DFT results

| formula | symmetry | system | functional | remark | result |
|---|---|---|---|---|---|
| gallium antimonide (GaSb) | #216 | [111] compression with full transverse and shear relaxation | r2SCAN | - | compressive true stress σ_true at 12% compressive strain 11.7 GPa; compressive true stress σ_true at 14% compressive strain 13.6 GPa |
| SiC | F-43m | in compression along [111], other stresses relaxed | r2SCAN | - | compressive true stress σ_true at 24% compressive strain 136.7 GPa; compressive true stress σ_true at 26% compressive strain 135.3 GPa; compressive true stress σ_true at 28% compressive strain 115.3 GPa |
| Ta-Al compound TaAl₃ | #139 | D0₂₂, compression along [001] with every stress except the axial one relaxed | RPBE | - | compressive true stress σ_true at 0.8% compressive strain 2.02 GPa; compressive true stress σ_true at 2% compressive strain 5.15 GPa; compressive true stress σ_true at 4% compressive strain 10.6 GPa; compressive true stress σ_true at 6% compressive strain 16.1 GPa; compressive true stress σ_true at 8% compressive strain 21.7 GPa; compressive true stress σ_true at 10% compressive strain 26.8 GPa |
| Pt-Al compound PtAl₂ | #225 | cubic fluorite, compressed along [110] with the remaining strain components free to relax | r2SCAN | past the first instability in r2SCAN | compressive true stress σ_true at 6% compressive strain 3.96 GPa; compressive true stress σ_true at 7% compressive strain 4.06 GPa; compressive true stress σ_true at 7.5% compressive strain 3.96 GPa; compressive true stress σ_true at 8% compressive strain 3.78 GPa |
| cadmium telluride (CdTe) | #216 | [111] compression with full transverse and shear relaxation | r2SCAN | - | compressive true stress σ_true at 0.8% compressive strain 0.41 GPa; compressive true stress σ_true at 2% compressive strain 1.04 GPa; compressive true stress σ_true at 4% compressive strain 1.99 GPa; compressive true stress σ_true at 6% compressive strain 2.91 GPa; compressive true stress σ_true at 8% compressive strain 3.77 GPa; compressive true stress σ_true at 10% compressive strain 4.59 GPa |